DFT results

Y2ScN3 in P-3m1, No. 164, yttrium-on-scandium antisite defect (Y_Sc), in the growth that favours it most
functional: r2SCAN with HSE06 band edges
formation energy at the VBM for charge state 0: -0.09 eV

WO(P2O7) in C2/m, No. 12, copper interstitial (Cu_i)
functional: r2SCAN+rVV10 with HSE06 band edges
remark: further charges may be stable
unpaired-spin count for q = +3: 2

Zr3Co2Al5 in P4/mbm, No. 127
functional: r2SCAN with spin–orbit coupling
Co orbital magnetic moment (spin quantization axis along c): 0.015 μ_B
orbital moment μL of Co for spins parallel to the a axis: 0.018 μ_B

Ni2Ir in I4/mmm, No. 139
functional: r2SCAN
principal EFG component Vzz at the Ir site: 3.52 ×10²¹ V/m²
Ir-site field-gradient asymmetry parameter: 0.00

La2Ni3AuGa4 in P-4m2
functional: r2SCAN
principal EFG component Vzz at the Au site: 5.03 ×10²¹ V/m²
Au-site field-gradient asymmetry parameter: 0.00

orthorhombic BiInO3(010) covered by tetragonal Cu2HgSiTe4(110)
functional: r2SCAN+rVV10
interface dipole (ID): 0.16 eV

Li2CoFeO4 in Imma, No. 74
functional: r2SCAN+U
energy above the hull (EAH): 37 meV/atom
calculated density: 4.69 g/cm^3

ZrNBr on Bi2Te3
functional: HSE06 with a spin-orbit shift
computed band gap Eg of Bi2Te3: 0.439 eV
computed band gap Eg of ZrNBr: 2.579 eV

Hf2TaMn3 in P6_3/mmc, No. 194
functional: r2SCAN with spin–orbit coupling
Hf orbital magnetic moment (spin quantization axis along c): -0.008 μ_B
Mn orbital magnetic moment (spin quantization axis along c): -0.014 μ_B
orbital moment μL of Hf with magnetisation parallel to [120]: -0.012 μ_B

Tl6MoBr12 in P-1, No. 2
functional: r2SCAN+rVV10
Fermi-level density of states: 0.21 per eV per atom
band value of the electronic specific heat coefficient: 9.3 mJ/(mol K²)

cubic In2O3(100) covered by tetragonal Nb5Si3(100)
functional: r2SCAN+rVV10
interface dipole (ID): -0.96 eV

ordered Sn0.5Ge0.5Te in R3m, No. 160
functional: r2SCAN+rVV10
Sn RMS displacement per axis at 298 K: 0.130 Å
Ge RMS displacement per axis at 298 K: 0.125 Å
Te RMS displacement per axis at 298 K: 0.121 Å

WFe2Ir in I-4m2, No. 119
functional: r2SCAN
principal EFG component Vzz at the Ir site: -5.49 ×10²¹ V/m²
Ir-site field-gradient asymmetry parameter: 0.00
unsigned quadrupole coupling constant (QCC) of Ir: 108 MHz
highest zero-field quadrupole resonance frequency of the Ir nuclei: 54.1 MHz

benitoite-type BaSnSi3O9, lanthanum replacing barium (La_Ba), in the growth that favours it most
functional: r2SCAN with HSE06 band edges
remark: further charges may be stable
formation energy ΔEf with the Fermi level at the center of the bandgap: 0.33 eV

Ba3SbBO3 in P63/mmc, holes
functional: r2SCAN with spin–orbit coupling
maximum power factor per unit relaxation time (PF/τ) at 900 K: 32 ×10¹⁰ W/(m K² s)

La4RhSn in P2_1/m, No. 11, 119Sn Mössbauer parameters
functional: r2SCAN
quadrupolar splitting for Sn: 0.71 mm/s
principal EFG component Vzz at the Sn site: -7.97 ×10²¹ V/m²
Sn-site field-gradient asymmetry parameter: 0.71

TiMoCrMn in F-43m, No. 216
functional: r2SCAN
elastic shear modulus: 65.5 GPa
Young's modulus E: 177 GPa
A^U: 1.3

TeO3 (tellurium trioxide) in R-3c, No. 167, carbon replacing oxygen (C_O)
functional: r2SCAN with HSE06 band edges
trap level Et − Ev (0/2+): 2.60 eV
trap depth Ec − Et (0/2+): 0.33 eV

AgAuP4 in Cmmm, No. 65
functional: r2SCAN
principal EFG component Vzz at the Au site: 41.3 ×10²¹ V/m²
Au-site field-gradient asymmetry parameter: 0.00
unsigned quadrupole coupling constant (QCC) of Au: 546 MHz
highest zero-field quadrupole resonance frequency of the Au nuclei: 273 MHz

CaAu4Ge in Pmma, No. 51
functional: r2SCAN
Ge-site field-gradient asymmetry parameter: 0.01

MnFe3Rh4 in P4/mmm, No. 123
functional: r2SCAN with spin–orbit coupling
Mn orbital magnetic moment (spin quantization axis along c): 0.016 μ_B
Rh orbital magnetic moment (spin quantization axis along c): 0.064 μ_B
orbital moment μL of Mn for spins parallel to the a axis: 0.016 μ_B
orbital moment μL of Rh for spins parallel to the a axis: 0.064 μ_B

KH3F4 in R-3c, holes
functional: HSE06 with spin–orbit coupling
remark: The holes are so heavy that they may hop rather than move in bands, which the calculation assumes
thermoelectric power at 900 K and a carrier density of 1e+18 cm⁻³: 990 μV/K
thermoelectric power at 900 K and a carrier density of 1e+19 cm⁻³: 792 μV/K
thermoelectric power at 900 K and a carrier density of 1e+20 cm⁻³: 594 μV/K
thermoelectric power at 900 K and a carrier density of 1e+21 cm⁻³: 396 μV/K

Ca2YAu in P4mm, No. 99
functional: r2SCAN
principal EFG component Vzz at the Au site: -4.46 ×10²¹ V/m²
Au-site field-gradient asymmetry parameter: 0.00
unsigned quadrupole coupling constant (QCC) of Au: 59.0 MHz
highest zero-field quadrupole resonance frequency of the Au nuclei: 29.5 MHz

Zr4IrSi in P4/mcc, No. 124
functional: r2SCAN
principal EFG component Vzz at the Ir site: -29.3 ×10²¹ V/m²
Ir-site field-gradient asymmetry parameter: 0.00

CaMgIrSn in Cmc21
functional: r2SCAN
principal EFG component Vzz at the Ir site: 22.6 ×10²¹ V/m²
Ir-site field-gradient asymmetry parameter: 0.02
unsigned quadrupole coupling constant (QCC) of Ir: 446 MHz
highest zero-field quadrupole resonance frequency of the Ir nuclei: 223 MHz

BaSnF6 (barium hexafluorostannate) in R-3, No. 148, niobium replacing tin (Nb_Sn)
functional: r2SCAN with HSE06 band edges
trap level Et − Ev (0/+): 5.99 eV
trap depth Ec − Et (0/+): 1.86 eV
trap depth Ec − Et (-/0): 1.02 eV

BiGa2Al(BO3)4 in C2
functional: r2SCAN
m_pol (holes): 6.0 m0

monoclinic hafnium oxide, barium replacing hafnium paired with carbon replacing oxygen (Ba_Hf–C_O)
functional: r2SCAN
remark: the host may rearrange around Ba_Hf–C_O(+4); Ba_Hf–C_O(+4) may not be converged; the host may rearrange around C_O(+6); C_O(+6) may not be converged
binding energy for (Ba_Hf–C_O)^{4+} from Ba_Hf^{2-} + C_O^{6+} (positive = bound): 4.27 eV

LaY2Mg3RhIr2 in Amm2, No. 38
functional: r2SCAN
La-site field-gradient asymmetry parameter: 0.59

Ba2YGaTe5 in Cmc21, Y vacancy
functional: r2SCAN+rVV10 with HSE06 band edges
unpaired-spin count for q = +1: 0.00
unpaired-spin count for q = -2: 1
unpaired-spin count for q = -3: 0.00

Mn4ZnGa3 in Pmmm
functional: r2SCAN
energy above the hull (EAH): 16 meV/atom

ThCr2Si2-type KNi2Se2 in I4/mmm, No. 139
functional: r2SCAN with spin–orbit coupling
orbital moment μL of Se for spins parallel to the a axis: 0.004 μ_B